Calculated properties

According to PBEsol on HSE06 geometries, a Ca_Si center in 4H-carborundum (4H polytype, charge 0, spin 1, on the quasi-cubic site of Si, about Cs symmetry, nucleus: Si with 4 C at 1.86 to 1.91 Å, 1.86 Å from the atom with the most spin, mean of 4 alike) (remark: the isotropic part lacks core polarization) has an isotropic ²⁹Si hyperfine coupling a of 8.50 MHz and an axial ²⁹Si hyperfine coupling b (A∥ = a + 2b) of 0.18 MHz.

According to GGA-PBEsol, a single Cr adatom on one-layer WS2 (remark: the same calculation in r2SCAN+rVV10 missed its lab check on metal adatoms; a closer site of lower spin may have been missed) has an adsorption energy from the free atom (negative if bound) of -1.232 eV.

According to r²SCAN+rVV10, SiMe3Cl adsorbed on GaN(0001), with three F for every four top Ga atoms (associative (non-dissociative) adsorption at 0.95 nm⁻²) (remark: the slab has an unscreened polarization field; at best metastable, as a reacted form is lower in r2SCAN+rVV10; a bond of the surface opens) has a deformation energy of the surface of 1.77 eV, a deformation energy of the adsorbate of 0.44 eV, an interaction energy of the deformed adsorbate and surface of -3.60 eV and a nonlocal dispersion term of the adsorption energy of -0.42 eV.

At the rev-vdW-DF2 level, Ga(CH3)3 adsorbed on the clean ZrN(100) surface (associative (non-dissociative) adsorption at 0.73 nm⁻²) (remark: the same calculation in r2SCAN+rVV10 missed its lab check) shows an adsorption energy (negative if bound) of -1.59 eV.

At the binary-encounter-Bethe (BEB) theory on G0W0 levels//ωB97X-D3(BJ) level, gaseous HfCp2 (name: bis(cyclopentadienyl)hafnium) (remark: not checked against measurements; a ground state's spin is unsure) shows a total electron-impact ionization cross section at 8 eV of 1.68 Å², a total electron-impact ionization cross section at 10 eV of 3.45 Å², a total electron-impact ionization cross section at 12 eV of 5.65 Å², a total electron-impact ionization cross section at 15 eV of 9.38 Å², a total electron-impact ionization cross section at 20 eV of 15.7 Å² and a total electron-impact ionization cross section at 30 eV of 24.3 Å².

According to r²SCAN with HSE06 band edges, a Ce_Sc center in cubic scandium sesquioxide in Ia-3 (site 8a, first coordination shell 6 × O, average site–O distance 2.12 Å) (remark: not checked against measurements) has a highest stable charge of 1 e and a lowest stable charge of 0.00 e.

At the harmonic transition-state theory on r²SCAN+rVV10//rev-vdW-DF2 level, SiHCl3* → SiHCl2* + Cl* on Ni/Si-terminated NiSi(111) with 1.9 acac per nm² (1.54 nm² cell, acac: acetylacetonate) (remark: the same calculation in rev-vdW-DF2 missed its lab check on clean surfaces' barriers; the path may rise further; only an estimate, as no saddle converged) shows a log10 of the forward rate constant in s⁻¹ (200 °C) of 8.2, a log10 of the forward rate constant in s⁻¹ (300 °C) of 8.8, a log10 of the forward rate constant in s⁻¹ (400 °C) of 9.2, a log10 of the backward rate constant in s⁻¹ (300 °C, per site at unit coverages) of -2.5 and a log10 of the reaction probability per collision from the gas (300 °C, if the layer doesn't block it) of -3.1.

At the HSE06//r²SCAN+rVV10 level, the reaction OH(surface) + 1/2 Br2(g) → Br(surface) + 1/2 O2(g) + 1/2 H2(g) on hydroxylated rutile SnO2(110) slab (OH_t = 4.7 nm⁻², OH_b = 4.7 nm⁻²) after OH→Br exchange of 7.0 nm⁻² (surface area of 1.29 nm² per cell) (remark: not checked against measurements; sensitive to the slab's thickness) shows a mean reaction energy (from zero up to this coverage) of 1.97 eV.

At the transition-state theory on rev-vdW-DF2//r²SCAN+rVV10 level, the reaction O-Al(iBu)2* + NH3 → O-Al(iBu)(NH2)* + isobutane (co-reactant's ligand exchange; following O-H* + Al(iBu)3 → O-Al(iBu)2* + isobutane; the grafted Al is bonded to one O and one OH of the surface) on SiO2(101) (α-cristobalite, 4.9 single silanols/nm²) (in-plane supercell area of 1.63 nm²) (remark: r2SCAN+rVV10 missed its lab check on barriers; a barrierless path may exist) shows a log10 of the rate of crossing the barrier in s⁻¹ (from the gas at 1 Torr, per free site, 200 °C) of 4.7, a log10 of the rate of crossing the barrier in s⁻¹ (from the gas at 1 Torr, per free site, 300 °C) of 4.3, a log10 of the rate of crossing the barrier in s⁻¹ (from the gas at 1 Torr, per free site, 400 °C) of 4.0, a log10 of the rate constant of crossing the barrier in s⁻¹ (from the adsorbed state, 100 °C) of 2.7, a log10 of the rate constant of crossing the barrier in s⁻¹ (from the adsorbed state, 200 °C) of 4.8 and a log10 of the rate constant of crossing the barrier in s⁻¹ (from the adsorbed state, 300 °C) of 6.2.

According to r²SCAN, a Te_O center in corundum (aluminum(III) oxide) (spin magnetic moments of 0 and 1 μB in charge states 0 and -1, respectively) (remark: one charge is never the lowest (negative U); one charge would lose its carrier to a band) has a mass-weighted displacement ΔQ between the charge states (0/-1) of 6.86 amu^½ Å and a largest displacement of an atom between the charge states (0/-1) of 0.82 Å.

According to r²SCAN, interstitial In near the interface of amorphous Al2O3 on amorphous InGa3Zn2O8 (2.8 Å into the amorphous InGa3Zn2O8 from interface 1, bonded to 6 O at charge +3, bonded to 1 Ga + 3 O at charge +1, Fermi level at the VBM of amorphous InGa3Zn2O8, against tetragonal In) (remark: one site in one model; includes a wider rearrangement of the stack; not converged with the cell's size; not checked against measurements) has a formation energy (charge +3) of -4.63 eV.

At the r²SCAN level, an O atom (bonded to 1 In and 3 Zn; 3.30 Å from the defect) at interstitial H (charge -1; as H on metal; nearest metals Zn at 1.6 Å, In at 1.9 Å, Zn at 2.1 Å, Zn at 2.6 Å and Zn at 3.2 Å) in amorphous indium zinc oxide with an atomic In:Zn ratio of 1:2 (remark: not checked against measurements; a learned potential made the glass; usually not the lowest form at this charge; without the cell's charged background, about 0.2 eV higher per unit of positive charge; with the core hole its sign may differ) shows an initial-state O 1s binding-energy shift (relative to its element's mean in the defect-free film) of -0.28 eV and an initial-state O 1s binding-energy shift (relative to the same atom without the defect) of -0.06 eV.

At the ωB97M-V/C-PCM//B3LYP-D4 level, Ge(SiH3)2(OH)-SiH3 Ge-Si bond oxidation by peracetic acid (PAA) with HF in water, cluster model of SiGe (3 more explicit waters, c(etchant) = 1 mol/L, etchant preassembled, oxidation in one step) (remark: this method missed its lab check) shows a Gibbs energy of the reactant complex relative to the separated reactants (25 °C) of 19.8 kJ/mol, a Gibbs energy of the transition state relative to the separated reactants (Ge-O forms, Si-O forms, Ge-Si breaks, O-O breaks and H transfer, 25 °C) of 72.5 kJ/mol and a Gibbs energy of the product complex relative to the separated reactants (25 °C) of -430.5 kJ/mol.

According to r²SCAN, a silicon vacancy (V_Si) in the vicinity of the Si(111)-SiO2 interface (3.8 Å deep on the Si side of interface 2, 4 Si bonds at the site) (remark: one site in one model; a nearby site is lower; a lower state of another sort isn't counted; includes a wider rearrangement of the stack; the defect moves or rebonds away from this site; the same calculation in HSE06 missed its lab check) has an effective correlation energy U (charge 0) of 1.09 eV and an effective correlation energy U (charge -1) of 0.11 eV.

According to HSE06+D3(BJ), a V_O–2H complex near the a-Al2O3/monolayer MoS2 interface (1.5 Å from interface 1 on the amorphous Al2O3 side) (remark: one site in one model; one charge is only metastable; includes a wider rearrangement of the stack; the defect moves or rebonds away from this site; this method missed its lab check) has a transition level above valence band of monolayer MoS2 (+2/0) of 2.16 eV.

At the optB88-vdW//rev-vdW-DF2 level, the bond-breaking step MoBr4* → MoBr3* + Br* on zinc-precovered molybdenum (110), 14.3 Zn nm⁻² (in-plane cell area 1.12 nm²) (remark: the same calculation in rev-vdW-DF2 missed its lab check on clean surfaces' barriers) shows an activation barrier from the adsorbed reactant of 0.51 eV and an energy of the transition state relative to the gas-phase reactant of -1.98 eV.